Ba2Au2SnAs [P-6m2] by r2SCAN => heat of formation -0.92 eV/atom
CaBSi [P-6m2] by HSE06 (remark: doubtful: it includes the strain energy of another functional's geometry) => heat of formation -0.34 eV/atom
Fe5Co4Ni [P4/m] by r2SCAN => heat of formation -0.18 eV/atom
Co2La2Mg3 [C2/m, no. 12] by BEEF-vdW (remark: doubtful: it includes the strain energy of another functional's geometry) => heat of formation -0.07 eV/atom
CsNa2S4Ta [I-42m, no. 121] by HSE06 => heat of formation -1.30 eV/atom
H2LuO2S2Y [Pm, no. 6] by r2SCAN => heat of formation -2.27 eV/atom
Au2FeCoF12 [P-1] by rev-vdW-DF2 => heat of formation -1.49 eV/atom
Ca2Ag6Zn [P-3m1] by r2SCAN => heat of formation -0.20 eV/atom
TiPtGe2 [Pmc21] by PBEsol => heat of formation -0.50 eV/atom
CuPtZn3 [C2/c, no. 15] by r2SCAN => heat of formation -0.33 eV/atom
SeTeZn2 [Cm, no. 8] by r2SCAN => heat of formation -0.69 eV/atom
BiSe4Te [P2/m, no. 10] by r2SCAN (remark: doubtful: it includes the strain energy of another functional's geometry) => heat of formation -0.07 eV/atom
Au2BiSn [P-6m2, no. 187] by r2SCAN => heat of formation -0.06 eV/atom
Hf2NiSi2 [C2/m, no. 12] by PBEsol => heat of formation -0.94 eV/atom
C6GeSi5Sn2 [Cm, no. 8] by HSE06 => heat of formation 0.26 eV/atom
Zr2Ni2GaSb [I-42d] by r2SCAN+rVV10 => heat of formation -0.80 eV/atom
FePtRh2 [I-4m2, no. 119] by LDA (remark: doubtful: it includes the strain energy of another functional's geometry) => heat of formation -0.02 eV/atom
Nb10OSe3 [Amm2, no. 38] by HSE06+D3(BJ) => heat of formation -0.62 eV/atom
Sc3Te8Y [C2, no. 5] by PET-MAD-S 1.6 (machine-learned potential) => heat of formation -1.19 eV/atom
Co2RuTa [I4/mmm, no. 139] by LDA (remark: doubtful: it includes the strain energy of another functional's geometry) => heat of formation -0.19 eV/atom
AgCd2Cu3Ge2Te8 [C2, no. 5] by TM (remark: doubtful: it includes the strain energy of another functional's geometry) => heat of formation -0.07 eV/atom
MgAl2O4 spinel [Fd-3m] by LDA (remark: doubtful: it includes the strain energy of another functional's geometry) => heat of formation -3.36 eV/atom; vs measured: formation enthalpy = -552.6 kcal/mol (spinel, 298.15 K, equilibrium)
Ba2NiP [R3m, no. 160] by mBEEF (remark: doubtful: it includes the strain energy of another functional's geometry) => heat of formation -0.66 eV/atom
Cd2Mg3Se9Zn4 [Cm, no. 8] by r2SCAN => heat of formation -1.02 eV/atom